## Ba$_4$BiO$_6$ (space group R$\bar{3}$c, rhombohedral)
optPBE-vdW results
density of electronic states g(E) within roughly 0.4 eV on either side of the Fermi level: 0.236 states/eV per atom

## MoMnAs (space group P4/nmm, tetragonal), +1.5% axial strain in the [100] direction
EV93 results
density of electronic states g(E) within roughly 0.4 eV on either side of the Fermi level: 0.655 states/eV per atom
largest local magnetic moment (spin contribution): 3.220 Bohr magnetons